Simulation summary

compound	space group	case	method	remark	result
adsorbate-free Co(0001)	-	C atom (in C2H6Al; bonded to 3 H and Al; C-Al 1.95 Å) of the adsorbed product of the step AlHMe2 → AlMe2* + H*, areal coverage of 1.19 per square nanometer	r²SCAN on r²SCAN+rVV10 geometries	the product may have lower forms	Q_Bader of C (ground state) -0.72 e; final-state partial charge on C from Bader analysis, including the charge of the core hole -1.36 e; ΔN_Bader of the adsorbate (core-hole state minus ground state, overestimates charge transfer) 0.56
alpha-quartz silicon(IV) oxide	P3₂21	S on the O site complexed with a vacancy on the Si sublattice, charge +1, spin 1/2, about C1 symmetry, nucleus: S with 2 O at 1.57 to 1.59 Å, part of the defect and with the most spin	HSE06	this charge is never the stable one; the isotropic part lacks core polarization	³³S A-tensor eigenvalue with the smallest absolute value 31.1 MHz; ³³S A-tensor eigenvalue with the middle absolute value 40.1 MHz; largest-magnitude principal value of the ³³S hyperfine tensor 240 MHz